DFT results

trigonal MoNbTi2N4 in P-3m1, neutral V(Mo), supercell of 32 atoms / AM05 / average DOS within approximately ±0.4 eV of the Fermi level: 0.617 states/eV per atom
hexagonal LiC6 in P6/mmm, B(C), doped with 8.33% boron / DFT (r2SCAN) / average DOS within approximately ±0.4 eV of the Fermi level: 0.109 states/eV per atom
orthorhombic MoP in Amm2, neutral P(i), biaxially strained by +2% in the (10-10) plane, cell of 32 atoms / DFT (LDA) / average DOS within approximately ±0.4 eV of the Fermi level: 0.460 states/eV per atom
hexagonal WNbSe4 in P-6m2, neutral V(Se) (next to 3 W), supercell of 24 atoms / rev-vdW-DF2 / average DOS within approximately ±0.4 eV of the Fermi level: 0.476 states/eV per atom
NiAs-type ScTe, +1% biaxial strain in the (0001) plane / DFT (r2SCAN) / average DOS within approximately ±0.4 eV of the Fermi level: 0.727 states/eV per atom
β-tin Si, neutral V(Si), supercell of 32 atoms / SCC-DFTB (tight binding) / average DOS within approximately ±0.4 eV of the Fermi level: 0.404 states/eV per atom
tetragonal In4BaSi3 in P4/mmm, neutral In(Si) (8-fold site), supercell of 32 atoms / DFT (PBE) / average DOS within approximately ±0.4 eV of the Fermi level: 0.473 states/eV per atom
tetragonal IrCo in P4/mmm / DFT (PBEsol) / average DOS within approximately ±0.4 eV of the Fermi level: 1.330 states/eV per atom / degree of spin polarisation around EF: -5.98 % / largest local magnetic moment (spin contribution): 0.853 μ_B
hexagonal ordered Ta0.5Nb0.5N in P-6m2, Bi(Ta), site fraction 1/9 / DFT (PBEsol) / average DOS within approximately ±0.4 eV of the Fermi level: 0.208 states/eV per atom
ZrNi5 in F-43m, Cu substituting for Ni (16-fold site), 1 in 20 / DFT (LDA) (remark: doubtful) / average DOS within approximately ±0.4 eV of the Fermi level: 0.952 states/eV per atom
tetragonal Cu6Sr2P5 in I4/mmm, As(P) (site 3 of 3), doped with 20% arsenic / DFT (r2SCAN) / average DOS within approximately ±0.4 eV of the Fermi level: 0.221 states/eV per atom
TiSi2-type TiGe2, neutral V(Ge), supercell of 36 atoms / DFT (PBEsol) / average DOS within approximately ±0.4 eV of the Fermi level: 0.478 states/eV per atom
tetragonal Sc2PCl3 in P4/mmm / DFT (LDA) (remark: doubtful) / average DOS within approximately ±0.4 eV of the Fermi level: 0.308 states/eV per atom
trigonal Mo4BCP2 in P-3m1, Cl(P), site fraction 1/8 / DFT (PBE) / average DOS within approximately ±0.4 eV of the Fermi level: 0.631 states/eV per atom
orthorhombic Al2Mo in Cmmm / DFT (PBE) / average DOS within approximately ±0.4 eV of the Fermi level: 0.663 states/eV per atom
tetragonal VTa2C3 in I4/mmm / DFT (PBEsol) / average DOS within approximately ±0.4 eV of the Fermi level: 0.421 states/eV per atom / G_VRH: 221.3 GPa / VRH Young's modulus: 542.0 GPa / second-order elastic constant C11: 641.1 GPa / second-order elastic constant C12: 252.9 GPa / second-order elastic constant C13: 121.8 GPa
rhombohedral ordered Ta0.5Nb0.5W2.5Mo0.5 in R3m, neutral V(W) (next to 1 Mo, 1 Nb, 3 Ta and 9 W), supercell of 32 atoms / DFT (r2SCAN) / average DOS within approximately ±0.4 eV of the Fermi level: 0.528 states/eV per atom
tetragonal Hf8N5 in P-4m2, C(N) (site 3 of 4), site fraction 1/10 / rev-vdW-DF2 / average DOS within approximately ±0.4 eV of the Fermi level: 0.436 states/eV per atom
NbSi3C4 in P3m1 / WC / average DOS within approximately ±0.4 eV of the Fermi level: 0.254 states/eV per atom
hexagonal CuCaP in P63/mmc / WC (remark: doubtful) / average DOS within approximately ±0.4 eV of the Fermi level: 0.138 states/eV per atom
trigonal PdTeSe in P3m1, I(Te), doped with 11.1% iodine / PW91 / average DOS within approximately ±0.4 eV of the Fermi level: 0.436 states/eV per atom
rock-salt ZrN in Fm-3m / LDA (VWN) / average DOS within approximately ±0.4 eV of the Fermi level: 0.337 states/eV per atom
trigonal GeSiCSn in P3m1, As(Sn), site fraction 1/9 / DFT (PBEsol) / average DOS within approximately ±0.4 eV of the Fermi level: 0.142 states/eV per atom
NbNiSi in F-43m / PW91 (remark: doubtful) / average DOS within approximately ±0.4 eV of the Fermi level: 0.868 states/eV per atom